Calculated properties

DFT-r2SCAN run on N2Ti3 [Immm] finished: bulk elastic modulus = 215 GPa
r2SCAN+rVV10 run on ordered Mg1.5Hg0.5Ag [P-3m1] finished: bulk elastic modulus = 69 GPa
DFT-r2SCAN run on Zr4TaAl3 [I4/mcm] finished: bulk elastic modulus = 117 GPa
DFT-r2SCAN run on Ge2Li5Zn2 [P-3m1] finished: bulk elastic modulus = 50 GPa